Simulation summary

formula	case	method	remark	ΔE_seg (free surface) for a solute moving from a bulk Cu substitutional site onto the TiN fracture surface, negative if bound [eV]
Sb at the Cu(111)/TiN(111) coincidence interface with Ti-terminated TiN	one solute atom per 0.66 nm², with TiN strained -2.4% and -2.4% to fit a 4:3 surface-cell match at 30° rotation	r2SCAN meta-GGA	not checked against measurements; an idealized interface, with no sites tried inside the TiN; the conductor would break within itself first	-2.64